Calculated properties

crystal & space group & case & theory & remark & result \\
\hline
gaseous PdO(OH)⁻ & - & triplet, anion of: hydroxooxopalladium & r2SCAN-D4//ωB97X-D3(BJ) & the singlet is spin-contaminated, so the true gap is probably about twice this & triplet-to-singlet electronic energy change 0.32 eV \\
beta-trisilicon tetranitride & P6₃/m & phosphorus dopant on a silicon site, M_tot = 0 μ_B at q = -1, M_tot = 1 μ_B at q = -2 & HSE06 & it has rearranged away from the named sites; one charge is never the lowest (negative U) & generalised configuration coordinate offset ΔQ between the -1 and -2 charge states 2.81 amu^½ Å; maximum atomic displacement between charge states -1 and -2 0.42 angstrom \\
perovskite SrHfO₃ with 2 Y substituting for Hf and 1 O vacancy per 8 formula units & - & Pm-symmetry configuration, lowest in energy of those found, stress σ = 0, pseudocubic directions with c ≥ b ≥ a & PBEsol on r2SCAN+rVV10 geometries & this method missed its lab check & optical relative permittivity parallel to a 4.36; ε_∞ (E ∥ b) 4.32; clamped-ion dielectric constant in the c direction 4.32 \\
the reaction cyclo[CH2CH2CH2CH2CH2CH]* → cyclo[CH2CH2CH2CH2CHCH]* + H* on Ru(10-11) & - & - & r2SCAN+rVV10//rev-vdW-DF2 & not checked against measurements & surface reaction energy ΔE, each adsorbate in its own cell -0.61 eV \\
tetragonal Zr-Zn compound Zr₂Zn & I4/mmm & - & r2SCAN+rVV10//rev-vdW-DF2 & not checked against measurements; has imaginary modes & formation energy per atom -0.21 eV atom⁻¹ \\
Si(110), with one H on each top Si atom & - & etch step (*Si)(*SiH)2SiCl + H2O(g) → (*Si)(*SiH)SiCl(OH) + *SiH2 (H2O breaking the Si-Si chain bond), 1.25 nm² cell & transition-state theory on HSE06-D3(BJ)//r2SCAN+rVV10 & r2SCAN+rVV10 missed its lab check on barriers & common logarithm of the rate in s⁻¹ per empty site for crossing the barrier from the gas at 1 Torr and 25 °C -37.1; common logarithm of the rate in s⁻¹ per empty site for crossing the barrier from the gas at 1 Torr and 250 °C -20.1; common logarithm of the rate in s⁻¹ per empty site for crossing the barrier from the gas at 1 Torr and 600 °C -10.9; log base 10 of the per-second reaction rate constant of the adsorbed species at 25 °C -31.3; log base 10 of the per-second reaction rate constant of the adsorbed species at 250 °C -13.5 \\
conversion of [TaF(OH)₄(H₂O)] to [TaF₂(OH)₃(H₂O)] in water with uptake of HF and release of H₂O & - & - & DLPNO-CCSD(T)/CBS//B3LYP-D4 plus ωB97M-V/SMD solvation with no outer waters & not checked against measurements, and ωB97M-V/SMD's mean absolute error on binding constants is 8.1 log units & base-10 logarithm of the equilibrium constant at 25 °C 8.6 \\
NH/TaSi₂(101̄2) adlayer system with Si termination & - & supercell area of 1.53 nm² & RPBE//rev-vdW-DF2 & not checked against measurements; the surface itself rearranges & average formation energy per adsorbate with respect to NH₃ and H₂ gases, 2.0 adsorbates/nm² -0.50 eV; average formation energy per adsorbate with respect to NH₃ and H₂ gases, 3.9 adsorbates/nm² -0.39 eV; average formation energy per adsorbate with respect to NH₃ and H₂ gases, 5.9 adsorbates/nm² -0.28 eV; average formation energy per adsorbate with respect to NH₃ and H₂ gases, 9.8 adsorbates/nm² -0.11 eV; average formation energy per adsorbate with respect to NH₃ and H₂ gases, 11.8 adsorbates/nm² -0.08 eV; average formation energy per adsorbate with respect to NH₃ and H₂ gases, 13.8 adsorbates/nm² 0.00 eV \\